DFT results

Task: estimate the r2SCAN with HSE06 band edges result for a Cl interstitial defect in cubic C in Fd-3m (in the growth that favours it most).
Answer: formation energy with Fermi level in mid gap 22.98 eV

Q: What does r2SCAN with HSE06 band edges give for a vacant Cd site in orthorhombic CdSbS2Cl in Pnma (in the growth that favours it most)?
A: The formation energy with Fermi level in mid gap is 0.48 eV.

Q: What does r2SCAN with HSE06 band edges give for a Cr atom occupying an In lattice site in trigonal In4Bi2S9 in P-3c1 (site 4d at 1/3 2/3 0.02, in the growth that favours it most) (remark: further charges may be stable)?
A: The formation energy with Fermi level in mid gap is 0.27 eV.

Q: What does r2SCAN+rVV10 with HSE06 band edges give for N on Se's site in SiSe2 in P21/c (site 4e at 0.49 0.19 0.73, in the growth that favours it most) (remark: further charges may be stable)?
A: The formation energy with Fermi level in mid gap is 1.66 eV.

Task: estimate the r2SCAN+rVV10 with HSE06 band edges result for a Si atom occupying a B lattice site in orthorhombic BPS4 in I222 (in the growth that favours it most).
Answer: formation energy with Fermi level in mid gap 1.13 eV

Q: What does r2SCAN+rVV10 with HSE06 band edges give for a vacant Sn site in ilmenite SnTiO3 (in the growth that favours it most)?
A: The formation energy with Fermi level in mid gap is 1.04 eV.

Task: estimate the r2SCAN with HSE06 band edges result for a N atom occupying an O lattice site in monoclinic BaMoO6Se in P2_1/c (site 4e at 0.06 0.02 0.23, in the growth that favours it most) (remark: further charges may be stable).
Answer: formation energy with Fermi level in mid gap 4.14 eV

Q: What does r2SCAN+rVV10 with HSE06 band edges give for an O atom occupying an As lattice site in tetragonal SnIn2MgAs4 in I-42m (in the growth that favours it most)?
A: The formation energy with Fermi level in mid gap is 3.16 eV.